{"compound": "silver tetraiodocadmate", "space_group": "I4̄2m, No. 121", "system": "-2.4% biaxial strain in the (100) plane", "method": "hybrid DFT (HSE06)", "remark": "without LO-TO splitting", "highest zone-center phonon frequency [cm-1]": 144}
{"compound": "Sn3TeSe5", "space_group": "R3", "system": "+1.5% biaxial strain in the (0001) plane, other dimensions held", "method": "r2SCAN+rVV10", "remark": "without LO-TO splitting", "highest zone-center phonon frequency [cm-1]": 233}
{"compound": "ZnTlAlSe₃Te", "space_group": "P1, No. 1", "system": "-1.5% biaxial strain in the (001) plane, other dimensions held", "method": "DFT (r2SCAN)", "remark": "without LO-TO splitting", "highest zone-center phonon frequency [cm-1]": 360}
{"compound": "LaCuGa₂Al₄", "space_group": "P4/mmm, No. 123", "method": "hybrid DFT (HSE06)", "remark": "without LO-TO splitting", "highest zone-center phonon frequency [cm-1]": 370}
{"compound": "TaNbCr4", "space_group": "F-43m", "method": "MACE-MPA-0 (machine-learned potential)", "remark": "without LO-TO splitting", "highest zone-center phonon frequency [cm-1]": 292}
{"compound": "ZrTiCu4In2", "space_group": "P4/mmm", "method": "hybrid DFT (HSE06)", "remark": "without LO-TO splitting", "highest zone-center phonon frequency [cm-1]": 235}
{"compound": "Cd₃Hg₂Zn₂Se₇", "space_group": "R3m, No. 160", "method": "Stillinger-Weber (force field)", "remark": "without LO-TO splitting", "highest zone-center phonon frequency [cm-1]": 315}
{"compound": "ScPdNi₄", "space_group": "F4̄3m, No. 216", "system": "+3% uniaxial strain along [110]", "method": "DFT (PBEsol)", "remark": "without LO-TO splitting", "highest zone-center phonon frequency [cm-1]": 372}
{"compound": "Ba₂Ca₂SiGeS₈", "space_group": "Pm, No. 6", "method": "DFT (r2SCAN)", "remark": "without LO-TO splitting", "highest zone-center phonon frequency [cm-1]": 553}
{"compound": "TaRh2Al", "space_group": "P4/mmm", "method": "DFT (r2SCAN)", "remark": "without LO-TO splitting", "highest zone-center phonon frequency [cm-1]": 340}
{"compound": "Ca2Co3Cu", "space_group": "R-3m", "method": "MACE-MPA-0 (machine-learned potential)", "remark": "without LO-TO splitting", "highest zone-center phonon frequency [cm-1]": 201}
{"compound": "tungsten diarsenide", "space_group": "C2/m, No. 12", "system": "+1% biaxial strain in the (001) plane, other dimensions held", "method": "CHGNet 0.3.0 (machine-learned potential)", "remark": "without LO-TO splitting", "highest zone-center phonon frequency [cm-1]": 198}
{"compound": "SrGeAs₂O₈", "space_group": "C2/m, No. 12", "method": "hybrid DFT (HSE06)", "remark": "without LO-TO splitting", "highest zone-center phonon frequency [cm-1]": 964}
{"compound": "KAlSiO₄", "space_group": "I4̄, No. 82", "method": "r2SCAN+D4", "remark": "without LO-TO splitting", "highest zone-center phonon frequency [cm-1]": 1031}
{"compound": "SrMg2PtIn", "space_group": "I4mm", "method": "PET-OMat-S (machine-learned potential)", "remark": "without LO-TO splitting", "highest zone-center phonon frequency [cm-1]": 251}
{"compound": "La₂Al₂Te", "space_group": "R3̄m, No. 166", "method": "DFT (PBEsol)", "remark": "without LO-TO splitting", "highest zone-center phonon frequency [cm-1]": 385}
{"compound": "Hf2TiSe3S3", "space_group": "P1", "system": "at 1.5 GPa", "method": "PET-OMAD-S+D3(BJ) (machine-learned potential)", "remark": "without LO-TO splitting", "highest zone-center phonon frequency [cm-1]": 335}
{"compound": "YScTi", "space_group": "I4mm", "method": "DFT (PBEsol)", "remark": "without LO-TO splitting", "highest zone-center phonon frequency [cm-1]": 217}
{"compound": "Ba2La4SO7", "space_group": "R3m", "system": "+1.5% biaxial strain in the (0001) plane", "method": "PET-OMAD-S+D3(BJ) (machine-learned potential)", "remark": "without LO-TO splitting", "highest zone-center phonon frequency [cm-1]": 482}
{"compound": "RbHgScF₆", "space_group": "P312, No. 149", "method": "DFT (PBEsol)", "remark": "without LO-TO splitting", "highest zone-center phonon frequency [cm-1]": 470}
{"compound": "TiW2RuN2", "space_group": "Imm2", "method": "SevenNet-0 (machine-learned potential)", "remark": "without LO-TO splitting", "highest zone-center phonon frequency [cm-1]": 537}
{"compound": "IrAgCu₂", "space_group": "P4/mmm, No. 123", "system": "at 5 GPa", "method": "HISS", "remark": "without LO-TO splitting", "highest zone-center phonon frequency [cm-1]": 234}
{"compound": "Zr2MoAu", "space_group": "Fm-3m", "method": "BEEF-vdW", "remark": "without LO-TO splitting", "highest zone-center phonon frequency [cm-1]": 183}
{"compound": "CaCd₂ZnS₄", "space_group": "R3m, No. 160", "method": "PET-MAD-S 1.6 (machine-learned potential)", "remark": "without LO-TO splitting", "highest zone-center phonon frequency [cm-1]": 344}